Computed values

Task: estimate the r²SCAN + SOC result for BaYAgS₃ in #11.
Answer: r2SCAN gap with the coupling 1.39 eV

Q: What does r²SCAN+rVV10 give for Sr₃CaBi₂ in #72?
A: The electron density of states mass is 1.0 m_e, the effective density of conduction states at 300 K is 2.7e+19 per cm³, the distance to the next conduction band of its spin is 0.00 eV, the hole mass is 0.64 m_e, the hole density of states mass is 1.6 m_e and the effective density of valence states at 300 K is 5e+19 per cm³.

Task: estimate the DFT (r2SCAN) result for ZrTaZn4 in F-43m.
Answer: states at the Fermi level 0.51 per eV per atom

Task: estimate the hybrid DFT (HSE06) result for K₂UTeO₇ in #14.
Answer: computed band gap 3.89 eV

Task: estimate the DFT (r2SCAN) result for ZrTi₄N₂ in #166.
Answer: density 5.29 g/cm³

Q: What does DFT (r2SCAN) give for LaRh₄In₆ in #121?
A: The interband ε2 (3 eV) is 11 and the interband ε2 (5 eV) is 7.4.

Q: What does r²SCAN+rVV10 give for Cs₂ThBr₄Cl₂ in #12?
A: The mean Bader charge (Cs) is 0.87 e, the mean Bader charge (Th) is 2.48 e, the mean Bader charge (Br) is -0.69 e and the mean Bader charge (Cl) is -0.72 e.

Task: estimate the DFT (r2SCAN) result for Sr₅Au₄Sn in #123.
Answer: permittivity at 633 nm (ε1) -5.4 and permittivity at 633 nm (ε2) 5.2

Q: What does DFT (r2SCAN) give for SrCuInS₃ in #11?
A: The energy above hull is 48 meV/atom, the cohesive energy is 4.03 eV/atom and the density is 4.61 g/cm³.

Task: estimate the r²SCAN+U result for quadruple perovskite NaMn₇O₁₂ in #204.
Answer: energy of formation -1.98 eV/atom

Task: estimate the hybrid DFT (HSE06) result for BeO in #87.
Answer: computed least direct gap 8.39 eV and computed band gap with spin-orbit coupling 8.39 eV
As measured, BeO (P63mc) has a band gap of 10.6 eV. As measured, BeO (bromellite, P63mc) has a band gap of 10.2 eV.

Task: estimate the DFT (r2SCAN) result for RbNaNiAs₂ in #63.
Answer: electrons per atom (filled shells, Rb 4p) 6.0, band centre from the valence band top (filled shells, Rb 4p) -12.44 eV, electrons per atom (filled shells, Ni 3d) 8.9, band centre from the valence band top (filled shells, Ni 3d) -1.59 eV, electrons per atom (filled shells, As 4s) 1.7 and band centre from the valence band top (filled shells, As 4s) -11.06 eV